Computed values

PET-MAD-S 1.6 (machine-learned potential) predicts that the (100) surface of Cd2SeTe [P4/nmm] (6.2 Å film) has a surface energy σ of 0.53 J m-2.

optB88-vdW gives the (100) surface of In-Ga-Sn compound In$_6$GaSn$_2$ [#12] (6.2 Å slab) (remark: doubtful: it includes the strain energy of another functional's geometry) a surface energy σ of 0.43 J m-2.

DFT (r2SCAN) predicts that the (10$\bar{1}$0) surface of platinum bismuth telluride Pt$_3$Bi$_4$Te$_2$ [#157] (18.3 Å slab) has a surface energy σ of 0.64 J m-2.

MS1 predicts that the (001) surface of W-Pd compound WPd$_4$ [#87] (9.6 Å slab) (remark: doubtful: it includes the strain energy of another functional's geometry) has a surface energy σ of 2.33 J m-2.

hybrid DFT (HSE06) predicts that the (100) surface of Sr-In-Bi compound SrIn$_2$Bi [#59] (4.9 Å slab) (remark: doubtful: it includes the strain energy of another functional's geometry) has a surface energy σ of 0.36 J m-2.

DFT (r2SCAN) gives the (11$\bar{2}$0) surface of Ba-Au-Sn compound BaAuSn [#194] (9.4 Å slab) a surface energy σ of 0.68 J m-2.

DFT (LDA) gives the (100) surface of InAl2As2Sb [I-4m2] (4.2 Å film) (remark: doubtful: it includes the strain energy of another functional's geometry) a surface energy σ of 0.62 J m-2.

DFT (r2SCAN) predicts that the (110) surface of Ru-Pt-Pd compound RuPt$_4$Pd [#123] (5.8 Å slab) has a surface energy σ of 2.22 J m-2.

DFT (PBEsol) predicts that the (10$\bar{1}$0) surface of Mg-In compound Mg$_7$In$_2$ [#162] (9.5 Å slab) has a surface energy σ of 0.71 J m-2.

hybrid DFT (HSE06) predicts that the (110) surface of Cd2 O1 Se1 [#36] (7.2 Å slab) (remark: doubtful: it includes the strain energy of another functional's geometry) has a surface energy σ of 0.21 J m-2.

hybrid DFT (HSE06) predicts that the (110) surface of Sc-Al compound Sc$_5$Al$_3$ [#123] (4.4 Å slab) (remark: doubtful: it includes the strain energy of another functional's geometry) has a surface energy σ of 1.27 J m-2.

hybrid DFT (HSE06) predicts that the (001) surface of Ba-Ca-Sn compound BaCaSn [#62] (4.8 Å slab) has a surface energy σ of 0.44 J m-2.

r2SCAN+rVV10 gives the (101) surface of NiAuIn4 [P4/mmm] (11.0 Å film) a surface energy σ of 1.06 J m-2.

SevenNet-0 (machine-learned potential) predicts that the (10-10) surface of SrSn2Se3 [P-3m1] (7.4 Å film) has a surface energy σ of 0.33 J m-2.

DFT (PBEsol) gives the (001) surface of Y6AuAg5 [P2/m] (22.8 Å film) a surface energy σ of 1.14 J m-2.

hybrid DFT (HSE06) gives the (11$\bar{2}$0) surface of scandium indium gallium nitride ScIn$_3$GaN$_5$ [#160] (3.4 Å slab) a surface energy σ of 1.21 J m-2.

hybrid DFT (HSE06) predicts that the (110) surface of Sc-Ti-Pd compound ScTiPd$_2$ [#123] (8.9 Å slab) (remark: doubtful: it includes the strain energy of another functional's geometry) has a surface energy σ of 1.28 J m-2.

DFT (r2SCAN) gives the (111) surface of cubic Pu$_3$Ga (7.7 Å slab) (remark: not the ground state; doubtful: it includes the strain energy of another functional's geometry) a surface energy σ of 1.15 J m-2.

DFT (r2SCAN) gives the (11$\bar{2}$0) surface of scandium indium selenide ScInSe$_2$ [#160] (7.6 Å slab) a surface energy σ of 0.48 J m-2.

PET-OMat-S (machine-learned potential) gives the (001) surface of Ru-Al compound RuAl$_3$ [#136] (9.8 Å slab) a surface energy σ of 1.86 J m-2.

SOGGA gives the (11$\bar{2}$0) surface of Hf-Zr-Pd-In compound HfZrPd$_4$In$_2$ [#187] (11.2 Å slab) (remark: doubtful: it includes the strain energy of another functional's geometry) a surface energy σ of 1.70 J m-2.

DFT (LDA) predicts that the (11-20) surface of PdAuNiSn2 [P3m1] (4.4 Å film) (remark: doubtful: it includes the strain energy of another functional's geometry) has a surface energy σ of 1.19 J m-2.

r2SCAN+rVV10 predicts that the (100) surface of Co-Pt-Ni compound CoPt$_3$Ni$_2$ [#12] (19.4 Å slab) has a surface energy σ of 2.05 J m-2.

DFT (r2SCAN) predicts that the (100) surface of SrCu3Ge2 [C2/m] (21.3 Å film) has a surface energy σ of 1.08 J m-2.

SevenNet-l3i5 (machine-learned potential) predicts that the (100) surface of As1 S2 Y3 [#71] (5.9 Å slab) has a surface energy σ of 1.04 J m-2.

PET-OMAD-S (machine-learned potential) gives the (100) surface of strontium palladium phosphide SrPdP [#109] (10.5 Å slab) a surface energy σ of 0.96 J m-2.

MACE-MPA-0 (machine-learned potential) gives the (110) surface of Co-Cu-In-Bi compound CoCuInBi [#26] (12.9 Å slab) a surface energy σ of 0.60 J m-2.

SCAN gives the (001) surface of magnesium yttrium fluoride MgY$_2$F$_8$ [#12] (12.9 Å slab) (remark: doubtful: it includes the strain energy of another functional's geometry) a surface energy σ of 0.84 J m-2.

EAM (force field) predicts that the (11$\bar{2}$0) surface of Ti-Pd-Al compound TiPd$_4$Al$_3$ [#166] (10.9 Å slab) has a surface energy σ of 1.26 J m-2.

DFT (r2SCAN) gives the (001) surface of Ti4NbCN4 [I4/mmm] (10.6 Å film) a surface energy σ of 1.60 J m-2.

DFT (PBEsol) predicts that the (110) surface of Hf-Zr-Ni compound Hf$_2$ZrNi [#123] (4.5 Å slab) has a surface energy σ of 1.75 J m-2.

DFT (r2SCAN) predicts that the (010) surface of As3 Ga1 In3 N1 [#8] (6.0 Å slab) has a surface energy σ of 0.57 J m-2.